Calculated properties

1. Pt₃Cu₂ (P3̄m1): SevenNet-0 (machine-learned potential) lowest optical-branch frequency at the BZ center (negative for an imaginary mode) 33.86 1/cm
2. LaIrAs₂ (R3̄m): PET-OMat-S (machine-learned potential) lowest optical-branch frequency at the BZ center (negative for an imaginary mode) 93.50 1/cm
3. Y3Pd2Al (P4/mmm): SevenNet-l3i5 (machine-learned potential) lowest optical-branch frequency at the BZ center (negative for an imaginary mode) 41.35 1/cm
4. Sn₃AsTe₂ (I4/mmm): MACE-MPA-0 (machine-learned potential) lowest optical-branch frequency at the BZ center (negative for an imaginary mode) -41.03 1/cm
5. Sc₂Pd₃Al (P3̄m1): PET-OMat-S (machine-learned potential) lowest optical-branch frequency at the BZ center (negative for an imaginary mode) 24.07 1/cm
6. W₂MoCrN₄ (P6̄m2): SevenNet-0 (machine-learned potential) lowest optical-branch frequency at the BZ center (negative for an imaginary mode) -44.06 1/cm
7. NaF₃ (R3̄m): vdW-DF2 lowest optical-branch frequency at the BZ center (negative for an imaginary mode) 165.6 1/cm
8. LaRu2Sb2 (I4/mmm): MACE-MPA-0 (machine-learned potential) lowest optical-branch frequency at the BZ center (negative for an imaginary mode) 45.60 1/cm
9. Rb2LiCoCl6 (P-3m1): PET-OMat-S (machine-learned potential) lowest optical-branch frequency at the BZ center (negative for an imaginary mode) 45.56 1/cm
10. Ge2Bi2S5 (P-3m1): DFT (LDA) lowest optical-branch frequency at the BZ center (negative for an imaginary mode) -63.44 1/cm
11. CsCaSbCl₆ (P312): DFT (PBEsol) lowest optical-branch frequency at the BZ center (negative for an imaginary mode) 29.71 1/cm
12. K₂CaSn₂S₄ (C2/m): SevenNet-l3i5 (machine-learned potential) lowest optical-branch frequency at the BZ center (negative for an imaginary mode) 37.83 1/cm
13. YPd₂Au₈ (C2/m): DFT (PBEsol) lowest optical-branch frequency at the BZ center (negative for an imaginary mode) 59.38 1/cm
14. Au4Cu2Zn3 (C2/m): PET-MAD-S 1.6 (machine-learned potential) lowest optical-branch frequency at the BZ center (negative for an imaginary mode) 47.02 1/cm
15. CoCuAl₂ (Fm3̄m): DFT (PBEsol) lowest optical-branch frequency at the BZ center (negative for an imaginary mode) 158.5 1/cm
16. TaCo₅Al₄ (P4/mmm): DFT (PBEsol) lowest optical-branch frequency at the BZ center (negative for an imaginary mode) 81.75 1/cm